When Ge₂Si₁₃Sn (P4̄2m) is calculated with HSE06 hybrid DFT (remark: doubtful: it includes the strain energy of another functional's geometry), the ΔH_f is 0.04 eV atom⁻¹.
We ran r2SCAN meta-GGA on Co₅Mn₂ (R3̄m) and found that its ρ_calc is 8.229 g/cm3, its nearest-neighbor distance averaged over all atoms is 2.495 Å, its a is 2.554 Å, its unit-cell edge length c is 43.35 Å and its mean Mn-site bond distance (CN = 12) is 2.591 Å.
We ran r2SCAN meta-GGA on AgBiOSe (P4/nmm) and found that its ΔH_f is -0.73 eV atom⁻¹.
We ran WC on NbCo3 (I4/mmm) and found that its N(E) within ~0.2 eV of E_F is 1.122 states/eV per atom, its average Fermi velocity is 2.423 10⁵ m/s, its degree of spin polarisation around E_F is -23.89 % and its largest local magnetic moment (spin contribution) is 0.880 μB.